formula; symmetry; system; theory; result
bismuth selenide chloride; P21/m, no. 11; -; HSE06+D3; "lattice constant a 6.226 Å; lattice constant b 4.108 Å; lattice constant c 7.211 Å; density 5.824 g/cm³; mean distance to the nearest neighbour 2.842 Å; β of the conventional cell 90.86 °"
Sr2ScNbO6; C2/m, no. 12; -; MACE-MPA-0 (machine-learned potential); volume 13.6 Å³ per atom
Cr2VNb2N5; P-1; C2/m order; PBEsol; magnetic moment 0.51 μB per atom
Ta3Mo4; I4/mmm; -; PBEsol; density of states within about 0.2 eV of the Fermi level 0.512 states/eV per atom